{"formula": "amorphous Hf–Al–O (23.6 at.% Hf, 11.6 at.% Al and 64.7 at.% O)", "xc": "r2SCAN+rVV10", "remark": "a learned potential made the glass; this method failed its lab check; its conductivities tend to be low", "Allen-Feldman thermal conductivity at 600 K [W/m-K]": 1.03}
{"formula": "amorphous Ag15Se60Te25", "xc": "r2SCAN+rVV10", "remark": "a learned potential made the glass; this method failed its lab check; its conductivities tend to be low", "Allen-Feldman thermal conductivity at 600 K [W/m-K]": 0.163}